When BiInO₂S (space group P4mm, no. 99) is calculated with SevenNet-l3i5 (machine-learned potential), the C44 is 9.14 GPa, the VRH Poisson's ratio is 0.371, the v_L (polycrystal) is 3.999 km s⁻¹, the polycrystalline transverse sound velocity is 1.813 km s⁻¹ and the Debye temperature from elastic constants is 229.5 K.

When Ca4TeSI2 (space group P2/m) is calculated with r2SCAN meta-GGA, the cell parameter a is 7.581 Å, the lattice parameter b is 4.328 Å, the lattice parameter c is 7.755 Å, the mass per unit volume is 3.953 g/cm³, the average nearest-neighbor distance ⟨d_NN⟩ is 2.961 Å and the lattice angle β of the conventional cell is 108.7 °.

We ran DFT (PBEsol) on Y₂TeH₄ (space group R3̄m, no. 166) (remark: without LO-TO splitting) and found that its top zone-centre optical mode is 1149 cm^-1.

We ran SevenNet-0 (machine-learned potential) on Re₂FeSn₃ (space group Cmmm, no. 65) (in the Mn₂FeSn₃ lattice) (remark: without LO-TO splitting) and found that its top zone-centre optical mode is 241 cm^-1.

When ScIrCu₆ (space group Fm3̄m, no. 225) is calculated with v2-sregTM, the D(E) averaged from about 0.2 eV below to about 0.2 eV above E_F is 0.472 states/eV per atom.

When SnSi3O8 (space group Pmmm) is calculated with r2SCAN meta-GGA (remark: without LO-TO splitting), the top zone-centre optical mode is 970 cm^-1.

We ran r2SCAN meta-GGA on MgRu₂Ge₂ (space group I4/mmm, no. 139) and found that its lowest q = 0 optical phonon frequency ν_opt (minus sign if imaginary) is 105.5 cm^-1, its basal-plane resistivity due to electron-phonon scattering at 300 K is 21.36 μΩ-cm, its c-axis electron-phonon resistivity at 300 K is 49.58 μΩ-cm, its electron-phonon interaction constant lambda is 0.184 and its electron mean free path λ (300 K) is 16.95 nm.

We ran HSE06 hybrid DFT on ZrPdNiSn (space group F4̄3m, no. 216) and found that its lowest q = 0 optical phonon frequency ν_opt (minus sign if imaginary) is 86.83 cm^-1.